[DFT-r2SCAN] WPt3 (space group Pmmn, #59): volume-normalised absorption cross-section of a small spherical particle in water over 400–700 nm = 7.0 μm²/μm³, volume-normalised absorption cross-section of a small spherical particle in water over 700–1350 nm = 2.9 μm²/μm³
[DFT-r2SCAN] Ca2PdN (space group Cmcm, #63): volume-normalised absorption cross-section of a small spherical particle in water over 400–700 nm = 22 μm²/μm³, volume-normalised absorption cross-section of a small spherical particle in water over 700–1350 nm = 9.1 μm²/μm³
[DFT-r2SCAN] ThZn2 (space group P6/mmm, #191): volume-normalised absorption cross-section of a small spherical particle in water over 400–700 nm = 18 μm²/μm³, volume-normalised absorption cross-section of a small spherical particle in water over 700–1350 nm = 4.2 μm²/μm³
[DFT-r2SCAN] VRuB (space group P-62m, #189): volume-normalised absorption cross-section of a small spherical particle in water over 400–700 nm = 6.5 μm²/μm³, volume-normalised absorption cross-section of a small spherical particle in water over 700–1350 nm = 3.1 μm²/μm³
[DFT-r2SCAN] ZrFe4Zn (space group F-43m): volume-normalised absorption cross-section of a small spherical particle in water over 400–700 nm = 15 μm²/μm³, volume-normalised absorption cross-section of a small spherical particle in water over 700–1350 nm = 4.4 μm²/μm³
[DFT-r2SCAN] LaCuZn (space group Pmma): volume-normalised absorption cross-section of a small spherical particle in water over 400–700 nm = 28 μm²/μm³, volume-normalised absorption cross-section of a small spherical particle in water over 700–1350 nm = 3.5 μm²/μm³
[DFT-r2SCAN] Ta6Zn7 (space group R-3m, #166): volume-normalised absorption cross-section of a small spherical particle in water over 400–700 nm = 14 μm²/μm³, volume-normalised absorption cross-section of a small spherical particle in water over 700–1350 nm = 4.4 μm²/μm³
[DFT-r2SCAN] Ag6GaAl5 (space group C2/m, #12): volume-normalised absorption cross-section of a small spherical particle in water over 400–700 nm = 10 μm²/μm³, volume-normalised absorption cross-section of a small spherical particle in water over 700–1350 nm = 2.9 μm²/μm³
[DFT-r2SCAN] ordered Cu3Ge0.5Si0.5 (space group P4/mmm, #123): volume-normalised absorption cross-section of a small spherical particle in water over 400–700 nm = 27 μm²/μm³, volume-normalised absorption cross-section of a small spherical particle in water over 700–1350 nm = 2.1 μm²/μm³
[DFT-r2SCAN] MnRh5Al4 (space group P4/mmm, #123): volume-normalised absorption cross-section of a small spherical particle in water over 400–700 nm = 17 μm²/μm³, volume-normalised absorption cross-section of a small spherical particle in water over 700–1350 nm = 5.6 μm²/μm³
[DFT-r2SCAN] Sc3MgPd12 (space group P4/mmm, #123): volume-normalised absorption cross-section of a small spherical particle in water over 400–700 nm = 10 μm²/μm³, volume-normalised absorption cross-section of a small spherical particle in water over 700–1350 nm = 7.2 μm²/μm³
[DFT-r2SCAN] MnPd6As (space group P4/mmm, #123): volume-normalised absorption cross-section of a small spherical particle in water over 400–700 nm = 12 μm²/μm³, volume-normalised absorption cross-section of a small spherical particle in water over 700–1350 nm = 3.9 μm²/μm³
[DFT-r2SCAN] YAgIn5 (space group P4/mmm, #123): volume-normalised absorption cross-section of a small spherical particle in water over 400–700 nm = 13 μm²/μm³, volume-normalised absorption cross-section of a small spherical particle in water over 700–1350 nm = 3.4 μm²/μm³
[DFT-r2SCAN] HfTi2Se (space group Cmcm, #63): volume-normalised absorption cross-section of a small spherical particle in water over 400–700 nm = 13 μm²/μm³, volume-normalised absorption cross-section of a small spherical particle in water over 700–1350 nm = 4.7 μm²/μm³
[DFT-r2SCAN] YAcCo4B4 (space group P4/mmm, #123): volume-normalised absorption cross-section of a small spherical particle in water over 400–700 nm = 20 μm²/μm³, volume-normalised absorption cross-section of a small spherical particle in water over 700–1350 nm = 5.8 μm²/μm³
[DFT-r2SCAN] Nb5Si2Sb (space group I4/mcm): volume-normalised absorption cross-section of a small spherical particle in water over 400–700 nm = 16 μm²/μm³, volume-normalised absorption cross-section of a small spherical particle in water over 700–1350 nm = 5.9 μm²/μm³
[DFT-r2SCAN] V12Al3C8 (space group P63/mcm): volume-normalised absorption cross-section of a small spherical particle in water over 400–700 nm = 12 μm²/μm³, volume-normalised absorption cross-section of a small spherical particle in water over 700–1350 nm = 4.5 μm²/μm³
[DFT-r2SCAN] NiPd3Si4 (space group P21/m): volume-normalised absorption cross-section of a small spherical particle in water over 400–700 nm = 14 μm²/μm³, volume-normalised absorption cross-section of a small spherical particle in water over 700–1350 nm = 7.8 μm²/μm³
[DFT-r2SCAN] Zr5Bi3N (space group P6_3/mcm, #193): volume-normalised absorption cross-section of a small spherical particle in water over 400–700 nm = 15 μm²/μm³, volume-normalised absorption cross-section of a small spherical particle in water over 700–1350 nm = 4.6 μm²/μm³
[DFT-r2SCAN] cubic Laves phase LuCo2: volume-normalised absorption cross-section of a small spherical particle in water over 400–700 nm = 15 μm²/μm³, volume-normalised absorption cross-section of a small spherical particle in water over 700–1350 nm = 3.7 μm²/μm³
[r²SCAN+rVV10] Ba4Sb2N (space group I4/mmm, #139): volume-normalised absorption cross-section of a small spherical particle in water over 400–700 nm = 11 μm²/μm³, volume-normalised absorption cross-section of a small spherical particle in water over 700–1350 nm = 7.5 μm²/μm³
[DFT-r2SCAN] Ti2GeC (space group R-3m, #166): volume-normalised absorption cross-section of a small spherical particle in water over 400–700 nm = 12 μm²/μm³, volume-normalised absorption cross-section of a small spherical particle in water over 700–1350 nm = 6.1 μm²/μm³
[DFT-r2SCAN] Ni9IrGa2 (space group P4/mmm, #123): volume-normalised absorption cross-section of a small spherical particle in water over 400–700 nm = 14 μm²/μm³, volume-normalised absorption cross-section of a small spherical particle in water over 700–1350 nm = 3.0 μm²/μm³
[DFT-r2SCAN] Ca3ZrPd4 (space group P4/mmm, #123): volume-normalised absorption cross-section of a small spherical particle in water over 400–700 nm = 35 μm²/μm³, volume-normalised absorption cross-section of a small spherical particle in water over 700–1350 nm = 4.3 μm²/μm³
[DFT-r2SCAN] Hf4ZrPd (space group P4/mmm): volume-normalised absorption cross-section of a small spherical particle in water over 400–700 nm = 17 μm²/μm³, volume-normalised absorption cross-section of a small spherical particle in water over 700–1350 nm = 4.6 μm²/μm³
[DFT-r2SCAN] La3Ru (space group Pnma, #62): volume-normalised absorption cross-section of a small spherical particle in water over 400–700 nm = 16 μm²/μm³, volume-normalised absorption cross-section of a small spherical particle in water over 700–1350 nm = 4.7 μm²/μm³
[DFT-r2SCAN] Sr2Ag2Sn (space group C2/c, #15): volume-normalised absorption cross-section of a small spherical particle in water over 400–700 nm = 25 μm²/μm³, volume-normalised absorption cross-section of a small spherical particle in water over 700–1350 nm = 5.2 μm²/μm³
[DFT-r2SCAN] La3Ni4 (space group Cmcm, #63): volume-normalised absorption cross-section of a small spherical particle in water over 400–700 nm = 14 μm²/μm³, volume-normalised absorption cross-section of a small spherical particle in water over 700–1350 nm = 4.6 μm²/μm³
[DFT-r2SCAN] Mg2Pd5Zn5 (space group C2/m, #12): volume-normalised absorption cross-section of a small spherical particle in water over 400–700 nm = 28 μm²/μm³, volume-normalised absorption cross-section of a small spherical particle in water over 700–1350 nm = 3.2 μm²/μm³
[r²SCAN+rVV10] Y2CoC (space group Immm, #71): volume-normalised absorption cross-section of a small spherical particle in water over 400–700 nm = 23 μm²/μm³, volume-normalised absorption cross-section of a small spherical particle in water over 700–1350 nm = 5.9 μm²/μm³
[DFT-r2SCAN] La4RhAl12 (space group Im-3m, #229): volume-normalised absorption cross-section of a small spherical particle in water over 400–700 nm = 12 μm²/μm³, volume-normalised absorption cross-section of a small spherical particle in water over 700–1350 nm = 4.3 μm²/μm³
[DFT-r2SCAN] SrAuGe3 (space group I4mm, #107): volume-normalised absorption cross-section of a small spherical particle in water over 400–700 nm = 12 μm²/μm³, volume-normalised absorption cross-section of a small spherical particle in water over 700–1350 nm = 4.1 μm²/μm³